{"compound": "L12 AlFe3 (111)", "space_group": "Pm-3m", "system": "6.2 Å thick layer", "method": "DFT (LDA)", "magnetic moment per atom [μB/atom]": 1.77}
{"compound": "Sc2In2AlN5", "space_group": "Imm2", "method": "DFT (LDA)", "remark": "doubtful", "reciprocal of the direction-averaged inverse hole effective mass [m_e]": 0.627}
{"compound": "Ti3WSi8", "space_group": "C2", "system": "neutral Ti vacancy defect (site 2 of 2), periodic cell with 36 atoms", "method": "DFT (PBEsol)", "electronic DOS in a window of about ±0.4 eV centered on the Fermi energy [states/eV per atom]": 0.350}
{"compound": "Hf3CN2 (010)", "space_group": "Immm", "system": "4.6 Å thick layer", "method": "DFT (PBE)", "work function φ [eV]": 2.63}
{"compound": "IrPtSi2", "space_group": "P21/m", "method": "WC", "electronic DOS in a window of about ±0.2 eV centered on the Fermi energy [states/eV per atom]": 0.132}
{"compound": "BaHg", "space_group": "Pm-3m", "system": "(110) surface, 8.7 Å film", "method": "DFT (r2SCAN)", "calculated electronic band gap [eV]": 0.00, "experiment": "bulk BaHg (CsCl type, Pm-3m): band gap 0 eV (a metal, no gap)"}
{"compound": "SiGe (11-20)", "space_group": "R-3m", "system": "9.9 Å thick hydrogen-passivated film", "method": "hybrid DFT (HSE06)", "EA [eV]": 3.34}
{"compound": "Ba5Si3", "space_group": "P4/ncc", "system": "Si-site Ga (next to 1 Si), 1/12 substitution", "method": "r2SCAN+SOC", "remark": "doubtful: it includes the strain energy of another functional's geometry", "substitution energy E_sub [eV]": 0.35}
{"compound": "Si3C2Ge (100)", "space_group": "I-4m2", "system": "6.5 Å thick layer", "method": "DFT (PBEsol)", "work function φ [eV]": 4.52}
{"compound": "Pb7S6Se", "space_group": "C2/m", "method": "HSE06@PBE", "calculated maximum bandgap in the neighbourhood of the Fermi energy [eV]": 0.872, "calculated HOMO-LUMO gap [eV]": 0.872}
{"compound": "FePd", "space_group": "R-3m", "system": "neutral Pd vacancy defect, periodic cell with 32 atoms", "method": "DFT (PBEsol)", "electronic DOS in a window of about ±0.4 eV centered on the Fermi energy [states/eV per atom]": 0.977, "spin polarization near EF [%]": -61.79, "net spin magnetisation per cell [Bohr magnetons]": 49.96, "highest spin moment of any atom [Bohr magnetons]": 2.881}
{"compound": "NaMnAs", "space_group": "P4/nmm", "method": "DFT (LDA)", "calculated maximum bandgap in the neighbourhood of the Fermi energy [eV]": 0.310, "calculated HOMO-LUMO gap [eV]": 0.310}
{"compound": "Sr2N (11-20)", "space_group": "R-3m", "system": "7.7 Å thick layer", "method": "DFT (PBE)", "avg. NN distance rNN [Å]": 2.384, "vertical distance between the film's topmost and bottommost nuclei [Å]": 5.931, "closest atom–atom distance [Å]": 2.344}
{"compound": "Hf6TaWC8", "space_group": "I4/mmm", "method": "PET-OMAD-S (machine-learned potential)", "B0 [GPa]": 252}
{"compound": "TiSi (010)", "space_group": "Cmmm", "system": "6.2 Å thick layer", "method": "r2SCAN+rVV10", "work function φ [eV]": 3.61}
{"compound": "Nb2TaCN2", "space_group": "I4mm", "method": "DFT (r2SCAN)", "lattice parameter a [Å]": 3.134, "cell length c [Å]": 13.40}
{"compound": "Ge7Si", "space_group": "P3m1", "system": "neutral Ge vacancy defect (site 2 of 7), periodic cell with 32 atoms", "method": "mBJ", "remark": "doubtful", "net spin magnetisation per cell [Bohr magnetons]": 0.000}
{"compound": "Pd2Pt4Ge3", "space_group": "Amm2", "method": "DFT (PBEsol)", "electronic DOS in a window of about ±0.4 eV centered on the Fermi energy [states/eV per atom]": 0.225}
{"compound": "Al2NP (11-20)", "space_group": "P3m1", "system": "3.5 Å thick layer", "method": "DFT (PBE)", "E_surf [J/m²]": 0.34}
{"compound": "TaHgS2 (11-20)", "space_group": "R-3m", "system": "8.3 Å thick layer", "method": "DFT (PBEsol)", "electronic DOS in a window of about ±0.2 eV centered on the Fermi energy [states/eV per atom]": 0.234}
{"compound": "TaNSe", "space_group": "P4/nmm", "method": "DFT (PBE)", "electronic DOS in a window of about ±0.4 eV centered on the Fermi energy [states/eV per atom]": 0.103}
{"compound": "HfTa2Ge2Si4 (001)", "space_group": "C222", "system": "13.4 Å thick layer", "method": "DFT (PBEsol)", "E_surf [J/m²]": 2.68}
{"compound": "AuCu3Sn4 (010)", "space_group": "C2/m", "system": "6.3 Å thick layer", "method": "RPBE", "electronic DOS in a window of about ±0.2 eV centered on the Fermi energy [states/eV per atom]": 0.477}
{"compound": "CdSe", "system": "(10-10) film, about 15 Å thick, with Te for the outermost Se", "method": "hybrid DFT (HSE06)", "VBM depth below vacuum [eV]": 5.56}